Simulation summary

Compound; Symmetry; System; Theory; Density of states N(E) averaged over approximately E_F ± 0.4 eV [states/eV per atom]
Sc4Rh2Ga; R-3m; substitutional Zn impurity at the Ga site (Zn_Ga), 1 out of 4; optB86b-vdW; 0.697
NiAs-type aluminum arsenide; -; substitutional Si impurity at the As site (Si_As), 1 out of 36; optPBE-vdW; 0.252